Relaxed structures from a DFT study of N on Se's site at the Zn core of the 30° Shockley partial in ZnSe (F-43m)

They can include metastable forms and reference structures, such as a clean host or a free molecule. Learned potentials proposed many of the starting structures, and made any amorphous part.

The defect in the dipole's cell (NSe287Zn288, charge +1), relaxed in r2SCAN:
576
Lattice="21.4935 -19.6491 0.9503 20.2659 19.6491 -1.1305 0 0 16.0278" pbc="T T T"
Zn 27.235 10.221 -0.51
Se 27.233 12.661 -0.467
Se 15.688 6.121 -0.384
Zn 24.962 6.935 -0.411
Se 17.988 9.386 -0.375
Se 24.935 9.384 -0.421
Zn 13.331 10.206 -0.443
Zn 20.304 10.202 -0.369
Se 13.354 12.674 -0.438
Zn 15.683 13.471 -0.357
Zn 22.631 13.483 -0.37
Zn 22.729 3.663 -0.284
Se 22.659 6.115 -0.35
Zn 18.008 6.929 -0.348
Se 20.317 12.659 -0.342
Se 22.678 15.941 -0.291
Zn 18.072 16.759 -0.253
Zn 20.593 0.397 -0.109
Se 30.173 -3.525 0.124
Zn 25.431 -2.851 0.077
Se 13.91 -6.979 0.335
Zn 30.179 -6.006 0.286
Zn 11.541 -2.895 0.284
Zn 9.286 -6.204 0.539
Se 9.278 -3.772 0.602
Zn 32.503 -2.915 0.582
Se 37.234 -3.714 0.669
Zn 4.725 -2.866 0.782
Se 39.69 -0.427 0.825
Se 32.773 -0.421 0.897
Zn 37.394 0.409 0.861
Se 4.874 -0.409 0.953
Zn 2.575 0.428 1.006
Zn 9.401 0.363 0.954
Se 37.583 2.858 1.073
Zn 5.117 3.694 1.212
Zn 33.069 3.773 1.22
Se 33.065 6.194 1.285
Zn 30.727 0.655 1.415
Se 9.808 2.792 1.358
Zn 7.514 6.934 1.395
Se 30.747 3.025 1.459
Se 12.16 6.07 1.523
Zn 28.409 6.988 1.462
Se 28.404 9.421 1.48
Zn 12.174 3.582 1.561
Zn 26.196 3.641 1.609
Se 26.138 6.098 1.577
Zn 14.483 6.903 1.605
Se 14.491 9.373 1.569
Se 21.465 9.383 1.632
Zn 16.814 10.188 1.625
Zn 23.775 10.201 1.59
Se 16.839 12.651 1.646
Se 23.774 12.653 1.624
Zn 26.082 13.476 1.552
Se 16.944 2.85 1.713
Se 23.903 2.841 1.727
Zn 19.255 3.664 1.737
Se 19.182 6.116 1.663
Zn 21.493 6.93 1.652
Zn 19.16 13.471 1.667
Se 19.215 15.932 1.742
Zn 21.536 16.767 1.725
Se 28.674 -0.414 1.811
Se 14.848 -0.431 1.918
Se 21.799 -0.419 1.896
Zn 17.139 0.404 1.892
Zn 24.112 0.398 1.855
Se 24.265 -16.769 2.125
Zn 19.636 -15.95 2.147
Se 19.621 -3.681 2.071
Se 26.648 -3.659 2.112
Zn 14.972 -2.883 2.122
Zn 21.932 -2.869 2.058
Zn 28.993 -2.863 2.13
Se 19.702 -13.498 2.217
Se 26.664 -13.496 2.233
Zn 22.022 -12.67 2.196
Se 22.043 -10.215 2.209
Zn 17.413 -9.397 2.25
Zn 24.364 -9.396 2.222
Se 17.381 -6.949 2.219
Se 24.357 -6.938 2.178
Zn 19.692 -6.133 2.165
Zn 26.677 -6.119 2.216
Zn 15.117 -12.657 2.305
Se 15.102 -10.219 2.335
Se 29.018 -10.237 2.306
Se 31.341 -6.911 2.315
Zn 12.742 -6.162 2.341
Se 12.691 -3.725 2.289
Zn 31.332 -9.393 2.384
Zn 10.455 -9.428 2.488
Se 10.441 -6.993 2.532
Zn 33.68 -6.163 2.512
Se 33.733 -3.69 2.58
Zn 8.15 -2.929 2.623
Zn 36.082 -2.901 2.678
Se 5.835 -3.726 2.766
Zn 40.858 0.416 2.839
Se 8.296 -0.528 2.863
Se 36.246 -0.436 2.87
Zn 33.992 0.456 2.904
Se 1.393 -0.42 2.981
Zn 6.041 0.413 2.995
Zn 36.474 3.706 3.092
Se 6.283 2.852 3.222
Se 34.154 2.883 3.206
Zn 31.907 6.998 3.304
Zn 8.67 3.553 3.388
Se 8.674 6.055 3.403
Zn 29.558 3.802 3.477
Se 29.588 6.216 3.461
Zn 10.988 6.916 3.505
Se 10.997 9.395 3.452
Zn 27.235 10.215 3.496
Se 27.226 12.653 3.541
Se 13.406 2.824 3.612
Se 15.679 6.107 3.62
Zn 24.97 6.925 3.585
Se 17.984 9.379 3.632
Se 24.937 9.375 3.582
Zn 13.325 10.195 3.563
Zn 20.301 10.197 3.638
Se 13.352 12.665 3.571
Zn 22.628 13.477 3.638
Se 27.337 2.865 3.659
Zn 15.731 3.647 3.69
Zn 22.738 3.663 3.727
Se 22.665 6.112 3.656
Zn 18 6.92 3.658
Se 20.313 12.654 3.666
Zn 15.682 13.466 3.65
Se 22.671 15.934 3.716
Zn 27.506 0.432 3.824
Se 20.438 2.844 3.75
Zn 18.075 16.757 3.757
Se 11.349 -0.541 3.941
Se 18.317 -0.42 3.903
Se 25.245 -0.432 3.909
Zn 13.611 0.381 3.868
Zn 20.621 0.397 3.89
Se 20.775 -16.78 4.143
Zn 23.102 -15.945 4.128
Se 16.148 -3.69 4.129
Se 23.116 -3.683 4.078
Zn 18.448 -2.87 4.066
Zn 25.437 -2.887 4.093
Se 23.173 -13.49 4.197
Zn 18.563 -12.671 4.23
Zn 25.499 -12.67 4.227
Se 18.566 -10.221 4.249
Se 25.528 -10.21 4.232
Zn 20.882 -9.402 4.213
Se 20.858 -6.948 4.175
Se 27.862 -6.928 4.238
Zn 16.213 -6.139 4.224
Zn 23.175 -6.139 4.172
Se 30.201 -3.611 4.214
Se 16.247 -13.498 4.297
Zn 13.939 -9.41 4.347
Zn 27.855 -9.398 4.292
Se 13.912 -6.971 4.335
Zn 30.187 -6.103 4.313
Zn 11.53 -2.918 4.325
Se 11.626 -10.22 4.476
Zn 9.273 -6.2 4.556
Se 9.252 -3.771 4.628
Zn 32.55 -2.916 4.584
Se 37.235 -3.719 4.68
Zn 4.718 -2.88 4.794
Se 39.711 -0.43 4.843
Se 4.829 -0.419 4.947
Se 32.774 -0.422 4.89
Zn 37.422 0.409 4.888
Zn 2.543 0.431 4.993
Se 37.588 2.858 5.086
Zn 5.102 3.697 5.211
Zn 33.077 3.776 5.232
Se 33.064 6.196 5.294
Zn 30.733 0.652 5.419
Zn 7.504 6.941 5.37
Se 9.9 2.794 5.453
Se 30.751 3.02 5.475
Se 12.179 6.118 5.533
Zn 28.412 6.996 5.481
Se 28.405 9.427 5.491
Zn 12.208 3.653 5.583
Se 26.132 6.128 5.598
Zn 14.504 6.924 5.612
Se 14.496 9.388 5.578
Se 21.466 9.38 5.638
Zn 16.819 10.196 5.632
Zn 23.779 10.195 5.595
Se 23.777 12.649 5.63
Zn 26.085 13.479 5.56
Se 16.939 2.848 5.713
Se 23.898 2.841 5.746
Zn 19.254 3.658 5.741
Zn 26.174 3.686 5.668
Se 19.182 6.112 5.667
Zn 21.494 6.927 5.659
Se 16.839 12.657 5.656
Zn 19.162 13.475 5.674
Zn 21.539 16.771 5.734
Se 19.217 15.934 5.754
Se 14.82 -0.427 5.898
Se 21.78 -0.426 5.919
Se 28.685 -0.406 5.923
Zn 10.284 0.354 5.867
Zn 17.124 0.401 5.878
Zn 24.076 0.397 5.906
Se 24.253 -16.769 6.128
Se 19.619 -3.684 6.08
Se 26.634 -3.673 6.133
Zn 14.977 -2.872 6.125
Zn 21.93 -2.876 6.068
Zn 19.642 -15.951 6.159
Se 19.704 -13.5 6.227
Se 26.657 -13.495 6.23
Zn 22.024 -12.674 6.207
Se 22.042 -10.218 6.218
Zn 24.363 -9.403 6.232
Se 17.378 -6.952 6.227
Se 24.352 -6.944 6.187
Zn 19.688 -6.136 6.174
Zn 26.675 -6.14 6.231
Zn 28.959 -2.881 6.174
Zn 15.118 -12.656 6.312
Se 15.1 -10.218 6.342
Se 29.014 -10.237 6.306
Zn 17.412 -9.399 6.257
Se 31.348 -6.939 6.345
Se 12.705 -3.743 6.299
Zn 31.336 -9.419 6.397
Zn 12.748 -6.18 6.351
Zn 10.457 -9.433 6.497
Se 10.446 -7.001 6.535
Zn 33.685 -6.172 6.522
Se 33.734 -3.697 6.596
Zn 8.144 -2.888 6.662
Zn 36.084 -2.906 6.69
Se 5.839 -3.722 6.775
Se 8.199 -0.451 6.865
Se 36.24 -0.439 6.877
Zn 40.87 0.412 6.864
Zn 33.986 0.452 6.919
Se 1.412 -0.417 7.002
Zn 5.969 0.468 6.95
Zn 36.471 3.703 7.103
Se 6.277 2.895 7.216
Se 34.15 2.879 7.217
Zn 31.907 6.995 7.319
Zn 8.658 3.677 7.37
Se 8.662 6.136 7.398
Zn 29.558 3.795 7.507
Se 29.588 6.21 7.473
Zn 10.997 6.93 7.523
Se 10.999 9.409 7.477
Zn 27.237 10.219 7.51
Se 27.234 12.659 7.549
Se 13.441 2.849 7.619
Se 15.689 6.121 7.628
Zn 24.966 6.931 7.615
Se 17.988 9.385 7.637
Se 24.938 9.38 7.595
Zn 13.328 10.201 7.576
Zn 20.305 10.2 7.643
Se 13.349 12.67 7.588
Zn 22.632 13.481 7.642
Se 27.334 2.866 7.688
Zn 15.758 3.668 7.702
Zn 22.733 3.662 7.748
Se 22.662 6.112 7.666
Zn 18.009 6.928 7.665
Se 20.317 12.657 7.671
Zn 15.681 13.468 7.662
Se 22.678 15.939 7.723
Se 20.432 2.843 7.76
Zn 18.069 16.757 7.767
Se 18.297 -0.419 7.906
Se 25.247 -0.432 7.936
Zn 13.712 0.422 7.913
Zn 20.606 0.396 7.912
Se 11.469 -0.471 7.975
Zn 27.506 0.44 7.962
Zn 23.106 -15.949 8.142
Se 16.142 -3.691 8.135
Se 23.111 -3.685 8.087
Zn 18.442 -2.868 8.073
Zn 25.43 -2.888 8.124
Se 20.778 -16.783 8.157
Se 23.177 -13.494 8.208
Zn 18.56 -12.673 8.238
Zn 25.507 -12.68 8.239
Se 25.529 -10.218 8.242
Zn 20.879 -9.403 8.221
Se 20.856 -6.95 8.182
Zn 16.211 -6.14 8.231
Zn 23.172 -6.14 8.182
Se 30.195 -3.617 8.226
Se 16.244 -13.501 8.305
Se 18.564 -10.223 8.256
Zn 27.858 -9.413 8.306
Se 13.911 -6.975 8.349
Se 27.86 -6.939 8.251
Zn 30.181 -6.108 8.332
Zn 11.542 -2.894 8.298
Zn 13.938 -9.414 8.358
Se 11.625 -10.223 8.488
Zn 9.287 -6.204 8.555
Se 9.279 -3.772 8.616
Zn 32.544 -2.915 8.599
Se 37.229 -3.717 8.696
Zn 4.725 -2.867 8.796
Se 32.761 -0.427 8.895
Se 39.688 -0.429 8.852
Zn 37.391 0.405 8.91
Se 4.876 -0.41 8.969
Zn 2.576 0.427 9.022
Zn 9.403 0.364 8.968
Se 37.579 2.854 9.098
Zn 5.117 3.693 9.228
Zn 33.065 3.762 9.249
Se 33.063 6.184 9.303
Se 9.808 2.792 9.373
Zn 7.513 6.932 9.413
Zn 30.72 0.64 9.457
Se 30.744 3.011 9.498
Se 12.16 6.07 9.539
Zn 28.41 6.982 9.498
Se 28.405 9.417 9.5
Zn 12.174 3.582 9.575
Se 26.133 6.108 9.617
Zn 14.484 6.902 9.619
Se 14.491 9.371 9.585
Se 21.464 9.383 9.644
Zn 16.815 10.186 9.639
Zn 23.774 10.202 9.603
Se 23.774 12.654 9.636
Zn 26.082 13.476 9.566
Se 16.944 2.848 9.725
Zn 26.19 3.656 9.726
Se 19.181 6.115 9.675
Zn 21.492 6.93 9.668
Se 16.84 12.649 9.662
Zn 19.161 13.47 9.68
Zn 21.537 16.767 9.739
Se 23.899 2.84 9.761
Zn 19.255 3.663 9.752
Se 19.217 15.93 9.758
Se 14.848 -0.433 9.93
Se 21.793 -0.42 9.932
Zn 17.139 0.402 9.904
Zn 24.103 0.399 9.947
Se 28.684 -0.396 10.027
Se 24.265 -16.77 10.141
Se 19.615 -3.684 10.085
Se 26.633 -3.664 10.146
Zn 14.972 -2.885 10.136
Zn 21.924 -2.871 10.076
Zn 19.634 -15.953 10.167
Se 19.699 -13.501 10.235
Zn 22.02 -12.673 10.212
Se 22.04 -10.218 10.225
Zn 24.361 -9.4 10.237
Se 17.378 -6.953 10.234
Se 24.351 -6.942 10.194
Zn 19.689 -6.136 10.183
Zn 26.67 -6.125 10.236
Zn 28.969 -2.861 10.189
Se 26.664 -13.497 10.25
Zn 15.114 -12.662 10.322
Se 29.016 -10.239 10.328
Zn 17.41 -9.401 10.265
Se 12.69 -3.726 10.303
Se 15.1 -10.224 10.35
Zn 31.329 -9.393 10.417
Se 31.332 -6.907 10.378
Zn 12.742 -6.163 10.357
Zn 10.454 -9.43 10.508
Se 10.441 -6.995 10.549
Zn 33.676 -6.159 10.537
Se 33.717 -3.686 10.618
Zn 8.151 -2.93 10.636
Zn 36.069 -2.901 10.703
Se 5.836 -3.726 10.78
Se 8.3 -0.529 10.878
Se 36.194 -0.435 10.899
Zn 40.859 0.415 10.86
Se 1.394 -0.42 10.998
Zn 6.045 0.413 11.011
Zn 33.914 0.429 10.972
Zn 36.457 3.695 11.115
Se 6.285 2.853 11.237
Se 34.137 2.861 11.233
Zn 31.894 6.977 11.326
Zn 8.672 3.553 11.403
Se 8.675 6.056 11.42
Se 29.583 6.176 11.484
Zn 10.99 6.916 11.522
Se 11 9.396 11.475
Zn 27.233 10.216 11.513
Se 13.405 2.823 11.624
Zn 29.526 3.752 11.553
Se 15.68 6.105 11.633
Zn 24.959 6.939 11.614
Se 17.985 9.378 11.645
Se 24.932 9.386 11.6
Zn 13.327 10.198 11.579
Se 13.354 12.667 11.588
Se 27.225 12.654 11.555
Se 27.338 2.756 11.712
Zn 15.73 3.646 11.702
Se 22.658 6.114 11.673
Zn 18 6.919 11.671
Zn 20.302 10.197 11.65
Se 20.315 12.654 11.678
Zn 15.683 13.468 11.665
Zn 22.629 13.478 11.651
Se 22.673 15.935 11.728
Se 20.43 2.845 11.767
Zn 22.731 3.663 11.759
Zn 18.073 16.758 11.77
Se 18.305 -0.424 11.919
Zn 13.609 0.379 11.878
Zn 20.604 0.398 11.915
Se 11.346 -0.543 11.955
Se 25.297 -0.423 11.967
Zn 23.104 -15.942 12.143
Se 16.144 -3.696 12.144
Se 23.101 -3.685 12.092
Zn 18.444 -2.874 12.082
Zn 25.41 -2.872 12.139
Se 20.777 -16.78 12.16
Se 23.175 -13.487 12.212
Zn 18.555 -12.676 12.247
Zn 25.5 -12.663 12.243
Se 25.53 -10.202 12.248
Zn 20.879 -9.404 12.23
Se 20.858 -6.95 12.191
Zn 16.209 -6.145 12.24
Zn 23.175 -6.138 12.193
Se 16.238 -13.508 12.314
Se 18.563 -10.225 12.265
Zn 27.856 -9.384 12.311
Se 13.908 -6.979 12.35
Se 27.86 -6.912 12.256
Se 30.15 -3.528 12.279
Zn 11.529 -2.92 12.339
Zn 27.638 0.274 12.307
Zn 13.933 -9.42 12.363
Zn 30.16 -6.03 12.361
Se 11.621 -10.238 12.492
Zn 9.272 -6.199 12.571
Se 9.251 -3.771 12.643
Zn 32.517 -2.859 12.611
Se 37.234 -3.718 12.697
Zn 4.72 -2.878 12.807
Se 32.584 -0.384 12.931
Se 39.697 -0.429 12.856
Zn 37.401 0.404 12.903
Se 4.832 -0.418 12.961
Zn 2.547 0.433 13.007
Se 37.587 2.855 13.101
Zn 5.105 3.702 13.224
Zn 33.011 3.714 13.254
Se 33.042 6.149 13.308
Zn 7.507 6.95 13.385
Zn 30.342 0.451 13.522
Se 9.901 2.793 13.467
Se 30.714 2.871 13.504
Se 12.183 6.115 13.546
Zn 28.407 6.989 13.49
Se 28.403 9.421 13.503
Zn 12.209 3.65 13.597
Se 26.127 6.124 13.609
Zn 14.507 6.923 13.625
Se 14.5 9.387 13.591
Zn 16.822 10.196 13.645
Zn 23.774 10.203 13.612
Se 23.775 12.655 13.645
Zn 26.084 13.481 13.574
Se 16.933 2.847 13.727
Zn 26.192 3.679 13.668
Se 19.177 6.113 13.682
Zn 21.489 6.93 13.674
Se 21.463 9.384 13.653
Se 16.844 12.657 13.668
Zn 19.165 13.475 13.687
Zn 21.542 16.773 13.746
Se 23.901 2.837 13.76
Zn 19.246 3.66 13.756
Se 19.221 15.935 13.764
Se 14.812 -0.43 13.911
Se 21.768 -0.427 13.934
N 28.662 -0.37 13.89
Zn 10.284 0.355 13.881
Zn 17.114 0.4 13.892
Zn 24.069 0.379 13.929
Zn 28.833 -2.331 14.022
Se 24.257 -16.766 14.142
Se 19.614 -3.689 14.096
Se 26.675 -3.597 14.135
Zn 14.974 -2.875 14.14
Zn 21.924 -2.875 14.086
Zn 19.64 -15.949 14.173
Se 19.706 -13.496 14.241
Se 26.66 -13.489 14.244
Zn 22.027 -12.664 14.221
Se 22.052 -10.207 14.232
Zn 24.373 -9.377 14.247
Se 17.374 -6.96 14.241
Se 24.379 -6.913 14.202
Zn 19.685 -6.14 14.19
Zn 26.706 -6.07 14.246
Zn 15.091 -12.679 14.327
Se 29.017 -10.227 14.32
Zn 17.402 -9.409 14.272
Se 12.703 -3.746 14.313
Se 15.09 -10.236 14.356
Zn 31.335 -9.395 14.41
Se 31.346 -6.913 14.357
Zn 12.746 -6.184 14.365
Zn 10.454 -9.438 14.509
Se 10.444 -7.005 14.548
Zn 33.683 -6.147 14.531
Se 33.725 -3.678 14.604
Zn 8.144 -2.887 14.676
Zn 36.071 -2.896 14.699
Se 5.839 -3.72 14.789
Se 8.199 -0.45 14.877
Se 36.195 -0.429 14.878
Zn 33.914 0.441 14.897
Zn 40.872 0.414 14.869
Se 1.413 -0.415 15.012
Zn 5.97 0.47 14.964
Zn 36.459 3.701 15.111
Se 6.278 2.897 15.229
Se 34.143 2.868 15.229
Zn 31.9 6.986 15.324
Zn 8.659 3.679 15.383
Se 8.664 6.137 15.41
Zn 27.677 0.295 15.46
Zn 29.544 3.779 15.467
Se 29.586 6.196 15.478
Zn 10.999 6.931 15.533
Se 11.004 9.408 15.479
Se 13.441 2.848 15.634
Se 27.354 2.784 15.643
Zn 15.756 3.668 15.717
Se 20.427 2.845 15.772
Se 18.288 -0.42 15.919
Se 25.327 -0.406 15.904
Zn 13.711 0.421 15.929
Se 11.467 -0.472 15.989
Se 16.141 -3.693 16.149
Se 23.119 -3.676 16.1
Zn 18.441 -2.869 16.088
Se 20.782 -16.78 16.167
Zn 23.109 -15.943 16.154
Se 23.181 -13.488 16.22
Zn 18.556 -12.672 16.249
Zn 20.881 -9.399 16.233
Se 20.863 -6.946 16.195
Zn 16.209 -6.142 16.244
Zn 23.18 -6.13 16.192
Se 16.24 -13.502 16.316
Zn 25.511 -12.668 16.251
Se 18.565 -10.222 16.269
Se 25.537 -10.205 16.254
Zn 27.865 -9.387 16.316
Se 27.875 -6.911 16.258
Zn 13.935 -9.419 16.37
Se 11.623 -10.23 16.498
